Calculated properties

r2SCAN predicts that monoclinic HfZrVN$_{2}$ (Cm, No. 8) has a mean V-site bond distance (CN = 3) of 2.002 angstrom.